DFT results

We ran r2SCAN+rVV10 on the band of the B-F stretch of F bonded to B (one mode per cell) at the reacting site before the step F* + BF2* → BF3 (earlier: BF3 dissociates at its bond to F) on bare Mo(110) (1.1 nm² cell) (remark: such values missed their lab check in r2SCAN+rVV10) and found that its harmonic frequency is 1210 1/cm.

We ran r2SCAN+rVV10 on a loss peak (mostly the O-H stretch of weakly hydrogen-bonded OH bonded to Si) in the infrared difference spectrum (after less before, reacting groups only, field normal to the surface, 20 cm-1 line width) of the step O-H* + O-Ru(EtCp)* → (O)2Ru* + EtCpH (earlier: Ru(EtCp)(dmpd) binds at O-H and loses dmpd as Hdmpd; dmpd = 2,4-dimethylpentadienyl) on amorphous SiO2 with 4.1 OH per nm² (1.5 nm² cell) (remark: such values missed their lab check in r2SCAN+rVV10; one small patch, and a learned potential made the glass; the product may have lower forms) and found that its harmonic frequency is 3745 1/cm.

We ran r2SCAN meta-GGA on the F–C complex (F_i–C_Ge) in Ge (at the measured lattice, charge +1, Cs symmetry, local vibrational mode: the 3rd highest of 4, mainly a stretch of Ge-F) and found that its harmonic vibrational frequency is 493 1/cm, its harmonic frequency calculated in the 64-atom host supercell with one k-point is 495 1/cm and its vibrational frequency in the harmonic approximation with the defect's C labelled as ¹³C rather than ¹²C is 489 1/cm.

We ran RPBE at r2SCAN's lattice on the Ti–N complex (Ti_Hf–N_O) in ordered Hf0.5Zr0.5O2 (Pc) (polar orthorhombic phase, Hf and Zr in alternate (001) planes, charge +1, at a 3-fold site of O, C1 symmetry, local vibrational mode: the only one, mainly a stretch of O-N) (remark: its lab check passed, but had no case like this; may lie within the host's longitudinal optical band) and found that its harmonic vibrational frequency is 805 1/cm.